First-principles data

## alpha-Al2O3, complex formed by aluminum-site carbon and aluminum-site hafnium, lowest formation energy configuration for each q
DD-r2SCAN results
remark: not checked against measurements
lowest eigenvalue of the elastic dipole tensor in charge state +2, with the Fermi level at the VBM (positive for lattice expansion): 14.1 eV
P2 (principal elastic dipole components ordered P1 ≤ P2 ≤ P3, positive = expansive), q = +2, EF = E_VBM: 14.1 eV
elastic dipole tensor, max. principal value (q = +2, EF at VBM, > 0 for expansion): 36.9 eV

## 4H-SiC, complex formed by silicon-site arsenic and silicon-site magnesium, lowest formation energy configuration for each q
DFT-r2SCAN results
remark: not checked against measurements
lowest eigenvalue of the elastic dipole tensor in charge state +1, with the Fermi level at the VBM (positive for lattice expansion): 12.8 eV
P2 (principal elastic dipole components ordered P1 ≤ P2 ≤ P3, positive = expansive), q = +1, EF = E_VBM: 13.1 eV
elastic dipole tensor, max. principal value (q = +1, EF at VBM, > 0 for expansion): 14.0 eV

## m-HfO2, complex formed by hafnium-site indium and hafnium-site tantalum, lowest formation energy configuration for each q
DD-r2SCAN results
remark: the supercell may bias an open shell's anisotropy; not checked against measurements
lowest eigenvalue of the elastic dipole tensor in charge state -1, with the Fermi level at the VBM (positive for lattice expansion): -1.0 eV
P2 (principal elastic dipole components ordered P1 ≤ P2 ≤ P3, positive = expansive), q = -1, EF = E_VBM: 2.6 eV
elastic dipole tensor, max. principal value (q = -1, EF at VBM, > 0 for expansion): 5.5 eV

## diamond cubic Si (Fd-3m), Ga on Si's site next to interstitial Ni, in its lowest form at each charge
DD-r2SCAN results
lowest eigenvalue of the elastic dipole tensor in charge state -1, with the Fermi level at the VBM (positive for lattice expansion): 3.2 eV
P2 (principal elastic dipole components ordered P1 ≤ P2 ≤ P3, positive = expansive), q = -1, EF = E_VBM: 3.2 eV
elastic dipole tensor, max. principal value (q = -1, EF at VBM, > 0 for expansion): 5.0 eV

## low quartz (SiO2), complex formed by oxygen-site sulfur and interstitial oxygen, lowest formation energy configuration for each q
DFT-r2SCAN results
remark: not checked against measurements
lowest principal elastic dipole moment at charge 0 (positive sign: defect expands the lattice): 2.7 eV
middle principal value of the elastic dipole tensor Pij at q = 0 (positive = expands the crystal): 5.5 eV
maximum eigenvalue of the elastic dipole tensor Pij for q = 0 (positive = expansive): 19.8 eV